At the PBEsol+DMFT level, a neutral Co vacancy in InCoTiS3 in P21/m (36-atom cell) shows a largest lasting moment of a d shell in the paramagnet of 1.354 μB and a largest instantaneous moment of a d shell of 1.800 μB.
According to PET-OMat-S (machine-learned potential), Sc4ZrRh5 in #123 (remark: without LO-TO splitting) has a highest zone-center phonon frequency of 327 cm⁻¹.
At the PBEsol level, B4PAsSb2 in #160 shows a formation energy of 0.2 eV per atom.
At the PBEsol level, Mo substituting for Al (6-fold site) in δ-Al3Ni2 in P-3m1 (1 in 18) (remark: doubtful) shows a substitution energy of 2.8 eV.